- (010)-oriented Ag3FeF8 surface in P1, terminated by F over F and 2 Ag: DFT (r2SCAN) E_vac − E_F 6.88 eV
- (0001)-oriented LiHg3 surface in P6_3/mmc, terminated by LiHg3 over LiHg3: DFT (r2SCAN) E_vac − E_F 3.88 eV